First-principles data

| compound | symmetry | system | theory | remark | result |
|---|---|---|---|---|---|
| bare tungsten(110) | - | reaction SiH3(NSi2H6) → Si3NH7* + H* + H* (in which further bonds part too), 1.13 nm² of surface per supercell | rev-vdW-DF2//r2SCAN+rVV10 | not checked against measurements; other bonds change too; the path is probably at a poor site | reaction energy (from the separated reactants to the adsorbed products) -4.85 eV |
| CH2CCH adsorbed on Ir(111) | - | - | RPBE//rev-vdW-DF2 | the same calculation in rev-vdW-DF2 missed its lab check | formation energy (against CH4(g) and H2(g)) 3.54 eV |
| the reaction CCHCCHCHCC* → CCHCHCCHC* + C* on Ru(0001) | - | - | RPBE//rev-vdW-DF2 | - | activation barrier from the adsorbed reactant 1.17 eV |
| *SiBrI3 → *SiBrI2 + *I on Mo3Si(110) (Si-terminated) | - | - | optB88-vdW//rev-vdW-DF2 | the same calculation in rev-vdW-DF2 missed its lab check; the barrier may be too low, as DFT didn't follow the whole path; it probably has a faster way to split | activation barrier from the adsorbed reactant 0.16 eV; energy of the transition state relative to the gas-phase reactant -2.33 eV |
| gaseous Sb(SiH3)2 | - | name: bis(silyl)antimony | ωB97M-V//ωB97X-D3(BJ) | not checked against measurements | vertical ionization energy 8.20 eV; adiabatic ionization energy 7.96 eV; vertical electron affinity 1.87 eV; adiabatic electron affinity 2.04 eV; anion vertical detachment energy 2.19 eV |
| gaseous PCl5 | - | name: phosphorus pentachloride | ωB97X-D3(BJ) | - | zero-point energy 0.251 eV; lowest harmonic wavenumber 95 cm-1; highest harmonic wavenumber 614 cm-1 |
| substitutional defect Cl_S in an unsupported 1T-ZrS2 sheet one monolayer thick | - | - | HSE06 | depends on the cell's size; not checked against measurements | formation energy when neutral (from Cl2 gas and α-S) -0.12 eV |
| interstitial Cu in amorphous SiO2 | - | EF − E_VBM = Eg/2 | PBEsol on r2SCAN geometries | not checked against measurements; a learned potential made the glass | most stable charge state 1 e |
| vacuum-separated Hf0.5Zr0.5O2 (011) slab containing 8 cation planes and constructed from the non-centrosymmetric orthorhombic structure (space group Pca2_1) | - | 1 HCl adsorbed for every 37 Å² of each face, alternately stacked Hf and Zr planes, polar direction parallel to c | r2SCAN+rVV10 | not checked against measurements; it may have no barrier to the lower form; only metastable | polar displacement in the film's middle as a share of the bulk's (along the bulk's direction) 60 %; polar displacement of the cations relative to the anions in the film's middle (in-plane magnitude) 0.182 Å; polar displacement of the cations relative to the anions in the film's middle (toward the positive face) 0.064 Å |
| isolated neutral Be–Sn diatomic system | - | lowest-energy electronic solution found, head-on encounter, energy as ECM | scalar-relativistic Hartree-Fock | not checked against measurements | distance of closest approach (at 1000 eV) 0.3691 Å; distance of closest approach (at 3000 eV) 0.2302 Å |
| Mo(110), with half a layer of O in threefold hollows (2×1) | - | surface Mo atom (bonded to 2 O and 10 Mo, and to O and C of the adsorbate; 1.0 Å below the adsorbate-free surface's top heavy atom) beside intact adsorbed Mo(CO)6, coverage 0.89 per nm² | r2SCAN+rVV10 | at best metastable, as a reacted form is lower | shortest bond length Mo-O 2.05 Å; longest bond length Mo-O 2.08 Å; shortest bond length Mo-Mo 2.62 Å; longest bond length Mo-Mo 3.23 Å; bond length Mo-O (to the adsorbate) 2.21 Å; bond length Mo-C (to the adsorbate) 2.44 Å |
| RuAl(110) (clean surface) | - | O atom (bonded to C, and to 2 Al and Ru of the surface) of intact adsorbed acetone, θ = 1.00 nm⁻² | r2SCAN on r2SCAN+rVV10 geometries | - | Bader charge of O (ground state) -1.34 e; Bader charge of O (with the core hole, counting its charge) -0.85 e; adsorbate's gain of Bader electrons with the core hole (which overstates the charge transfer) 0.58 |
| O vacancy near the amorphous Al2O3/amorphous SiO2 interface | - | d = 5.4 Å from interface 2 into a-Al2O3, local coordination 2 × Al | r²SCAN | one site in one model; the glass itself may hold the carrier; a nearby site is lower; a lower state of another sort isn't counted; includes a wider rearrangement of the stack; not converged with the cell's size; a lower structure may be missing; the same calculation in HSE06 missed its lab check | transition level above valence band of amorphous Al2O3 (+2/0) 3.42 eV |
| monoclinic HfO2 | P21/c | Al on Hf's site next to interstitial F, charge -1, spin 1/2, about C1 symmetry, nucleus: F with 3 Hf at 2.12 to 2.66 Å and 3 O at 2.36 to 2.42 Å, part of the defect, 2.36 Å from the atom with the most spin | HSE06 | this charge is never the stable one; in a test radical the isotropic part was over 25% off the all-electron value | principal ¹⁹F hyperfine value (smallest in size) -2.19 MHz; principal ¹⁹F hyperfine value (middle in size) -8.20 MHz; principal ¹⁹F hyperfine value (largest in size) -13.8 MHz; core-polarization part of the isotropic ¹⁹F hyperfine coupling -1.16 MHz |
| a 5-atom Bi cluster on monolayer MoS2 | - | lowest form found, unreacted with the surface | r2SCAN+rVV10 | this method missed its lab check; the program warned about an electronic state | binding energy per atom against isolated adatoms (positive if bound) 1.68 eV; energy to detach one atom as an isolated adatom 1.13 eV; binding energy per atom against free atoms (positive if bound) 2.01 eV; energy to split into adsorbed clusters of 3 and 2 atoms 2.28 eV |
| amorphous SiO2 with a surface OH density of 4.1 nm⁻² | - | band of the Si-H stretch of SiH3 bonded to O (the higher in wavenumber of 2 such; one mode per cell) at the reacting site before the step O-H* + O-SiH3* → (O)2SiH2* + H2 (earlier: SiH3(NiPr2) binds at O-H and loses NiPr2 as HNiPr2), computational cell 1.5 nm² in area | PBEsol | not checked against measurements; one small patch, and a learned potential made the glass; rough, from few k-points | infrared intensity (per cell, summed over both in-plane directions) 56 km/mol |
| regular Si-Si bond near the Si4O5N2/Si(001) interface | - | 1.0 Å into the Si from interface 1, total charge 0, reaction: Si-Si + H2 → Si-H + H-Si | HSE06 + transition-state theory with a kT/h prefactor | one path at one site in one model; not checked against measurements | log10 of the zero-point-corrected forward rate per second (at 125 °C) -15.2; log10 of the zero-point-corrected forward rate per second (at 400 °C) -3.5; log10 of the zero-point-corrected reverse rate per second (at 125 °C) -7.8; log10 of the zero-point-corrected reverse rate per second (at 400 °C) 0.9 |
| free-standing rutile (P42/mnm) TiO2(100) slab with 6 cation layers | - | 2×2 surface unit cell, area 54 Å², NH3 adsorbed on both sides, 1 on each | one-shot HSE06 on r2SCAN+rVV10 orbitals and geometries | not checked against measurements; sensitive to the arrangement of H; one-shot gaps come out too wide in this compound; the k-mesh can miss a band edge | electron affinity (mean of both faces) 3.21 eV; theoretical band gap (counting any surface states) 4.16 eV |
| adsorbed pyridine on the bare Ta(110) surface | - | adsorbed as the whole molecule, 0.81 per square nanometre | r2SCAN+rVV10 | - | net Bader charge on the adsorbate -1.95 e; work function change on adsorption -0.80 eV |
| hexagonal gallium nitride | - | N self-interstitial paired with a Ge atom occupying a Ga lattice site, charge 0, Cs symmetry, local vibrational mode: the 4th highest of 5, in a phonon gap | r²SCAN | - | angle of the motion from the c axis (for the defect's N) 65 degrees |
| polar orthorhombic (Pca21) ZrO2 with Gd on 6.25% of the cation sites, Ge on 3.12% of the cation sites and compensating vacancies on 1.56% of the O sites | - | stress-free, one quasi-random Zr29Gd2GeO63 cell | r²SCAN | not checked against measurements | lattice constant a 5.291 Å; lattice constant b 5.097 Å; lattice constant c 5.126 Å |
| gaseous AlMe(CF3) | - | name: methyl(trifluoromethyl)aluminium | ωB97M-V without VV10//ωB97X-D3(BJ) | - | dipole moment 3.09 D |
| Ir/o-Hf0.5Zr0.5O2/Ir stack in short circuit ((001)-oriented Pca2_1 film, (110)-oriented metal) | - | 8 cation planes thick, ordered alloy, fcc Ir strained to fit the film, abrupt single-domain model, polarization counted from cubic fluorite, polarized from bottom to top, with one O vacancy in the outermost layer at the top interface, one per 79 Å², neutral cell | LDA on r2SCAN+rVV10 geometries | not checked against measurements; includes a change in the film far from the defect | vacancy formation energy (relative to O2 at 0 K, uncorrected) 3.86 eV |
| ZrCp(NMe2)3 adsorbed on Si(110), with one H on each top Si atom | - | adsorbed as the whole molecule, 0.80 per square nanometre | r2SCAN+rVV10 | not checked against measurements | adsorption energy (negative if bound) -0.60 eV |
| *SiClF → *SiF + *Cl on the Ni/Si-terminated NiSi(111) facet | - | - | harmonic transition-state theory on RPBE//rev-vdW-DF2 | no saddle, as the path falls straight to the products | log10 of the forward rate constant in s⁻¹ (200 °C) 7.9; log10 of the forward rate constant in s⁻¹ (300 °C) 8.7; log10 of the forward rate constant in s⁻¹ (400 °C) 9.2; log10 of the backward rate constant in s⁻¹ (300 °C, per site at unit coverages) 2.7 |
| gas-phase reaction ZrCp(NMe2)3 + NH3 → Zr(NH2)(NMe2)3 + CpH | - | - | transition-state theory on r2SCAN-D4//PBE0-D3(BJ) | not checked against measurements; the barrier from the reactants' complex may be much higher | log10 of the rate per molecule in s⁻¹ under 100 Pa of the co-reactant (200 °C) -9.1; log10 of the rate per molecule in s⁻¹ under 100 Pa of the co-reactant (300 °C) -7.1; log10 of the rate per molecule in s⁻¹ under 100 Pa of the co-reactant (400 °C) -5.7 |
| complex of MoCl4 with CH3Cl produced in the gas-phase abstraction reaction between MoCl5 and CH3 | - | triplet state | PW6B95-D3(BJ)//ωB97X-D3(BJ) | not checked against measurements | enthalpy at 298 K relative to the separated reactants -206.1 kJ/mol |
| Si(NCO)⁻ + NCO dissociation channel of gas-phase Si(NCO)2⁻ | - | - | ωB97M-V//ωB97X-D3(BJ) | not checked against measurements | dissociation energy at 0 K 4.75 eV |
| amorphous gallium-zinc oxide (1:2 Ga:Zn) | - | O atom (bonded to 2 Ga and 2 Zn; 2.81 Å from the defect) at an O vacancy holding one H (charge -1; as H on metal; the missing O was bonded to 2 Ga and 2 Zn; nearest metals Ga at 1.8 Å, Zn at 2.6 Å, Zn at 2.8 Å, Zn at 3.3 Å and Zn at 3.4 Å) | LAK on r2SCAN geometries | such values missed their lab check; a learned potential made the glass; metals trap two of the electrons, and in HSE06 such forms are almost never as stable as charge +1; includes a lasting rearrangement of the glass; the sign means little, as η is near 1 | quadrupole coupling C_Q of ¹⁷O -2.45 MHz |
| pseudomorphic Ni on the bare W-face of WC(0001) | - | - | RPBE | the same calculation in r2SCAN+rVV10 missed its lab check on wetting | energy per atom to add monolayer 1 from the unstrained bulk metal (negative if it wets) -0.33 eV; energy per atom to add monolayer 2 from the unstrained bulk metal 0.36 eV; energy per atom to add monolayer 3 from the unstrained bulk metal 0.38 eV; change in surface energy from the first monolayer, against the bulk metal -0.73 J/m²; binding energy per atom of the first monolayer against free atoms (positive if bound) 4.47 eV |
| Ni2ZrSi2 | I4/mmm, No. 139 | - | r2SCAN with spin–orbit coupling + Boltzmann transport | the same calculation in r2SCAN missed its lab check | phonon-limited resistivity at 673 K (along a) 39.0 μΩ cm; phonon-limited resistivity at 673 K (along c) 21.2 μΩ cm; phonon-limited resistivity at 673 K (averaged over directions) 30.5 μΩ cm |
| amorphous Si3N4 with 4.3×10¹⁴ cm⁻² NH2 and 4.3×10¹⁴ cm⁻² NH | - | tetrakis(dimethylamido)hafnium adsorbed on a full inhibitor layer of CF3COOH (bound by CF3COOH + NH2* → C2O2F3* + NH3; 3.4 per nm²), 1.16 nm² of surface per supercell | transition-state theory on r2SCAN+rVV10 | not checked against measurements; one patch of a glass that a learned potential made; the slab has a lower form; with estimated vibrations | Arrhenius activation energy of molecular desorption (250 °C) 0.76 eV; log10 of the prefactor of molecular desorption in s⁻¹ (250 °C) 19.1; log10 of the rate constant of molecular desorption in s⁻¹ (150 °C) 10.1; log10 of the rate constant of molecular desorption in s⁻¹ (250 °C) 11.8; log10 of the rate constant of molecular desorption in s⁻¹ (350 °C) 13.0 |